Simulation summary

Within r²SCAN+U, orthorhombic BaCoO3 (space group Cmcm, #63) is found to have an average Bader charge of Ba of 1.64 e, an average Bader charge of Co of 1.62 e and an average Bader charge of O of -1.09 e.

orthorhombic Co6GaTi5 (space group Immm, #71) was studied in DFT (r2SCAN), where its average Bader charge of Ti equals 1.35 e, its average Bader charge of Co equals -1.10 e and its average Bader charge of Ga equals -0.11 e.

monoclinic La5O12Ta2 (space group C2/m, #12) was studied in DFT (r2SCAN), where its average Bader charge of La equals 2.16 e, its average Bader charge of Ta equals 2.75 e and its average Bader charge of O equals -1.36 e.

orthorhombic CrGaMo2 (space group Ama2, #40) was studied in DFT (r2SCAN), where its average Bader charge of Mo equals -0.01 e, its average Bader charge of Cr equals 0.41 e and its average Bader charge of Ga equals -0.38 e.

cubic Pa7Tl (space group Fm-3m, #225) was studied in DFT (r2SCAN), where its average Bader charge of Pa equals 0.16 e and its average Bader charge of Tl equals -1.09 e.

tetragonal Al2Pd4ScTi (space group P4/mmm, #123) was studied in DFT (r2SCAN), where its average Bader charge of Sc equals 1.64 e, its average Bader charge of Ti equals 1.54 e, its average Bader charge of Pd equals -1.47 e and its average Bader charge of Al equals 1.35 e.

Within r²SCAN+rVV10, trigonal AsCsNaRb (space group P-3m1, #164) is found to have an average Bader charge of Cs of 0.60 e, an average Bader charge of Rb of 0.66 e, an average Bader charge of Na of 0.75 e and an average Bader charge of As of -2.02 e.

monoclinic ClP3Zn2 (space group C2/c, #15) was studied in DFT (r2SCAN), where its average Bader charge of Zn equals 0.79 e, its average Bader charge of P equals -0.30 e and its average Bader charge of Cl equals -0.68 e.

tetragonal Bi2CaCu (space group P4/nmm, #129) was studied in r²SCAN+rVV10, where its average Bader charge of Ca equals 1.37 e, its average Bader charge of Cu equals -0.21 e and its average Bader charge of Bi equals -0.58 e.

tetragonal OPaTe (space group P4/nmm, #129) was studied in r²SCAN+rVV10, where its average Bader charge of Pa equals 2.28 e, its average Bader charge of O equals -1.33 e and its average Bader charge of Te equals -0.95 e.

tetragonal F8Na2Np (space group I4/mmm, #139) was studied in r²SCAN+U, where its average Bader charge of Na equals 0.92 e, its average Bader charge of Np equals 3.22 e and its average Bader charge of F equals -0.63 e.

Within DFT (r2SCAN), tetragonal B2Ga3Ru4 (space group P4/mmm, #123) is found to have an average Bader charge of Ru of -0.37 e, an average Bader charge of Ga of 0.62 e and an average Bader charge of B of -0.18 e.

orthorhombic CuIn2 (space group Fddd, #70) was studied in DFT (r2SCAN), where its average Bader charge of Cu equals -0.33 e and its average Bader charge of In equals 0.16 e.

Within DFT (r2SCAN), orthorhombic In2La2Si (space group Cmcm, #63) is found to have an average Bader charge of La of 1.35 e, an average Bader charge of In of -0.66 e and an average Bader charge of Si of -1.38 e.

tetragonal NaO3Ta (space group P4/mbm, #127) was studied in DFT (r2SCAN), where its average Bader charge of Na equals 0.90 e, its average Bader charge of Ta equals 3.06 e and its average Bader charge of O equals -1.32 e.

orthorhombic F7OV3 (space group C222_1, #20) was studied in r²SCAN+U, where its average Bader charge of V equals 2.07 e, its average Bader charge of O equals -1.00 e and its average Bader charge of F equals -0.75 e.

Within DFT (r2SCAN), orthorhombic Bi3O7Pb (space group C222_1, #20) is found to have an average Bader charge of Pb of 2.16 e, an average Bader charge of Bi of 2.04 e and an average Bader charge of O of -1.18 e.

Within DFT (r2SCAN), tetragonal GdMg (space group P4/mmm, #123) is found to have an average Bader charge of Gd of 0.56 e and an average Bader charge of Mg of -0.56 e.

Within DFT (r2SCAN), tetragonal AgNPaSb (space group P4/nmm, #129) is found to have an average Bader charge of Pa of 2.27 e, an average Bader charge of Ag of 0.00 e, an average Bader charge of Sb of -0.71 e and an average Bader charge of N of -1.56 e.

monoclinic Ag2Ba3Ga2 (space group C2/m, #12) was studied in DFT (r2SCAN), where its average Bader charge of Ba equals 1.16 e, its average Bader charge of Ag equals -1.00 e and its average Bader charge of Ga equals -0.73 e.

hexagonal AgSc2Zn6 (space group P6/mmm, #191) was studied in DFT (r2SCAN), where its average Bader charge of Sc equals 1.48 e, its average Bader charge of Ag equals -0.12 e and its average Bader charge of Zn equals -0.47 e.

monoclinic C4La3Rh (space group C2/m, #12) was studied in DFT (r2SCAN), where its average Bader charge of La equals 1.48 e, its average Bader charge of Rh equals -0.58 e and its average Bader charge of C equals -0.97 e.

Within r²SCAN+rVV10, triclinic C8H10N4O4 (space group P-1, #2) is found to have an average Bader charge of C of 0.76 e, an average Bader charge of H of 0.30 e, an average Bader charge of O of -1.23 e and an average Bader charge of N of -1.05 e.

monoclinic Au2PtY8 (space group C2/m, #12) was studied in DFT (r2SCAN), where its average Bader charge of Y equals 1.20 e, its average Bader charge of Pt equals -3.41 e and its average Bader charge of Au equals -3.08 e.

tetragonal Ge4Ir3La2Mn (space group P-4m2, #115) was studied in DFT (r2SCAN), where its average Bader charge of La equals 1.61 e, its average Bader charge of Mn equals 0.59 e, its average Bader charge of Ir equals -1.26 e and its average Bader charge of Ge equals 0.00 e.

hexagonal AsCSc2 (space group P6_3/mmc, #194) was studied in DFT (r2SCAN), where its average Bader charge of Sc equals 1.70 e, its average Bader charge of C equals -2.18 e and its average Bader charge of As equals -1.22 e.

monoclinic BiINa2O6 (space group P2_1/c, #14) was studied in DFT (r2SCAN), where its average Bader charge of Na equals 0.89 e, its average Bader charge of Bi equals 2.08 e, its average Bader charge of I equals 3.62 e and its average Bader charge of O equals -1.25 e.

Within r²SCAN+rVV10, tetragonal Cl5CsEu2 (space group I4/mcm, #140) is found to have an average Bader charge of Cs of 0.87 e, an average Bader charge of Eu of 1.57 e and an average Bader charge of Cl of -0.80 e.

Within r²SCAN+rVV10, monoclinic BiHgSb (space group C2/m, #12) is found to have an average Bader charge of Hg of -0.09 e, an average Bader charge of Bi of 0.31 e and an average Bader charge of Sb of -0.22 e.

Within DFT (r2SCAN), rhombohedral MgNi4P2 (space group R-3m, #166) is found to have an average Bader charge of Mg of 1.65 e, an average Bader charge of Ni of -0.06 e and an average Bader charge of P of -0.70 e.

C4H4Li2O6 (space group P21/c) was studied in r²SCAN+rVV10, where its average Bader charge of Li equals 0.90 e, its average Bader charge of H equals 0.36 e, its average Bader charge of C equals 1.13 e and its average Bader charge of O equals -1.29 e.

monoclinic LaO4Ta (space group C2/c, #15) was studied in DFT (r2SCAN), where its average Bader charge of La equals 2.24 e, its average Bader charge of Ta equals 2.93 e and its average Bader charge of O equals -1.29 e.